| Crystal | Space group | System | Functional | Work function φ [eV] |
|---|---|---|---|---|
| GaIrTi6 | Pm-3, no. 200 | (221) surface | LDA | 3.89 |